First-principles data

Crystal & Symmetry & Case & Functional & Result & experiment \\
\hline
ordered CdTe$_{0.2}$Se$_{0.8}$ & I$\bar{4}$, tetragonal & - & r²SCAN+rVV10 & mass density 5.65 g/cm3; ΔE vs. competing phases 5 meV per atom; cohesion energy 2.68 eV atom⁻¹ & - \\
KCoN & Pnma, orthorhombic & NSP calculation & r2SCAN & mass density 3.42 g/cm3; cohesion energy 3.46 eV atom⁻¹; DOS(E$_{F}$) 1.403 per eV per atom & - \\
β-Mg$_{3}$As$_{2}$ & P$\bar{3}$m1, trigonal & - & r²SCAN+rVV10 & mass density 3.52 g/cm3; ΔE vs. competing phases 20 meV per atom; cohesion energy 3.07 eV atom⁻¹ & Mg3As2 (cubic, Ia-3): density = 3.148 g/cm³ (298 K) \\
Ca$_{47}$MoSn$_{16}$O$_{16}$ & I4/mmm, tetragonal & - & r2SCAN & mass density 3.87 g/cm3; ΔE vs. competing phases 41 meV per atom; cohesion energy 4.27 eV atom⁻¹; DOS(E$_{F}$) 0.05 per eV per atom & - \\
Rb$_{3}$Hg$_{2}$Cl$_{7}$ & I4/mmm, tetragonal & - & r2SCAN & mass density 4.02 g/cm3; ΔE vs. competing phases 22 meV per atom; cohesion energy 2.55 eV atom⁻¹ & - \\
monoclinic V$_{2}$O$_{3}$ & - & - & r²SCAN+U & mass density 4.91 g/cm3; ΔE vs. competing phases -47 meV per atom & V2O3 (karelianite, corundum type, R-3c): density = 5.021 g/cm³ (from X-ray cell) \\
Ir$_{2}$Al$_{3}$ & Immm, orthorhombic & - & r2SCAN & mass density 11.19 g/cm3; ΔE vs. competing phases 51 meV per atom; cohesion energy 5.90 eV atom⁻¹; DOS(E$_{F}$) 0.23 per eV per atom & - \\
NaIn$_{7}$Si$_{4}$F$_{24}$ & P$\bar{4}$3m, cubic & - & PBE0 & mass density 3.74 g/cm3; ΔE vs. competing phases 24 meV per atom & - \\
beta1-NiZn & P4/mmm & - & r2SCAN & mass density 8.90 g/cm3; ΔE vs. competing phases -50 meV per atom; cohesion energy 3.29 eV atom⁻¹; DOS(E$_{F}$) 0.27 per eV per atom & - \\
kawazulite (Bi$_{2}$Te$_{2}$Se) & - & - & vdW-DF-cx & mass density 7.80 g/cm3; ΔE vs. competing phases -12 meV per atom & density = 8.08 g/cm³ (kawazulite, calculated from X-ray cell) \\
BaFe$_{2}$Si$_{2}$ & I4/mmm, tetragonal & - & r2SCAN & mass density 4.99 g/cm3; ΔE vs. competing phases 139 meV per atom; cohesion energy 4.36 eV atom⁻¹; DOS(E$_{F}$) 0.36 per eV per atom & - \\
CsPt & P6$_{3}$/mmc, hexagonal & - & r2SCAN & mass density 7.34 g/cm3; ΔE vs. competing phases 123 meV per atom; DOS(E$_{F}$) 0.59 per eV per atom & - \\